Computed values

r²SCAN gives an O atom (bonded to 3 In and 1 Zn; 2.91 Å from the defect) at interstitial H (charge -1; as a hydroxyl; nearest metals In at 2.5 Å, In at 2.5 Å, In at 2.6 Å, Zn at 2.9 Å and Ga at 3.1 Å) in amorphous form of InGaZnO₄ (remark: not checked against measurements; a learned potential made the glass; metals trap two of the electrons, and in HSE06 such forms are almost never as stable as charge +1; includes a lasting rearrangement of the glass; without the cell's charged background, about 0.2 eV higher per unit of positive charge; with the core hole its sign may differ) an initial-state O 1s core-level binding energy shift relative to the O average in the defect-free film of 0.13 eV and an O 1s binding energy shift in the initial-state approximation, relative to the same atom without the defect of 0.05 eV.